First-principles data

PtTlSb (F4̄3m, cubic) by r2SCAN+rVV10 → net magnetization 0.00 Bohr magnetons per atom
Li4Cd3Ga (P-4m2) by r2SCAN+rVV10 → net magnetization 0.00 Bohr magnetons per atom